First-principles data

- HfTi2V6Mn3 (Immm): AM05 (remark: doubtful: it includes the strain energy of another functional's geometry) energy of mixing from TiV2Mn and HfV2Mn in the Immm structure 3.527 meV/atom